First-principles data

## Al$_4$Co$_2$Pt (R-3m, #166)
WC results
remark: doubtful: it includes the strain energy of another functional's geometry
formation energy per atom: -0.63 eV atom⁻¹

## Ag$_4$BiPb (F-43m, #216)
HSE06 results
formation energy per atom: 0.02 eV atom⁻¹

## L12 Cu$_3$Pd
RPA@r2SCAN results
formation energy per atom: -0.13 eV atom⁻¹

## BrCuHgI (P3m1, #156)
PBEsol results
formation energy per atom: -0.19 eV atom⁻¹

## TaPd (P4/nmm)
RPA@r2SCAN results
formation energy per atom: -0.39 eV atom⁻¹

## As$_5$B$_6$Sb (Cm, #8)
PET-OMAD-S (machine-learned potential) results
formation energy per atom: 0.07 eV atom⁻¹

## HgPt$_4$Sc$_5$ (P4/mmm, #123)
PBEsol results
formation energy per atom: -1.07 eV atom⁻¹

## Ga$_4$ScV$_2$ (I4/mmm, #139)
r2SCAN+rVV10 results
formation energy per atom: -0.50 eV atom⁻¹

## Pt$_2$Se$_6$Zr (P-31m, #162)
HSE06+D3(BJ) results
remark: doubtful: it includes the strain energy of another functional's geometry
formation energy per atom: -0.70 eV atom⁻¹

## Fe$_5$Ni$_4$Si$_3$ (Imm2, #44), Imm2 configuration, 83% heteroatomic pairs
PBEsol results
formation energy per atom: -0.31 eV atom⁻¹

## Ga$_{12}$V (Im-3, #204)
PBEsol results
formation energy per atom: -0.06 eV atom⁻¹

## AsCaCu (I4$_1$md, #109)
PET-MAD-S 1.6 (machine-learned potential) results
formation energy per atom: -0.90 eV atom⁻¹

## Ag$_2$NiSn$_4$ (C2/m, #12)
optPBE-vdW results
formation energy per atom: -0.04 eV atom⁻¹

## NiPt$_2$Rh$_3$ (C2/m, #12)
PBEsol results
formation energy per atom: 0.00 eV atom⁻¹

## stannite Cu$_2$GeSe$_4$Zn
SOGGA results
formation energy per atom: -0.31 eV atom⁻¹

## Bi2In2Sb2Se9 (C2/m)
rev-vdW-DF2 results
formation energy per atom: -0.38 eV atom⁻¹